Simulation summary

formula  symmetry  case  method  remark  sole stable charge state [e]
rhombohedral MoS2  -  Pd interstitial  DFT-HSE06  a lower state may be missing; a further charge may be stable; this method missed its lab check  0.00
cubic BAs  F-43m  interstitial Pd  DFT-HSE06  a lower state may be missing; a further charge may be stable; this method missed its lab check  0.00
GaAl3P4  P-43m  B on Al's site, an ordered alloy  r2SCAN with HSE06 band edges  -  0.00
CdTe  -  substitutional Sr on the Cd site  r2SCAN+rVV10 with HSE06 band edges  -  0.00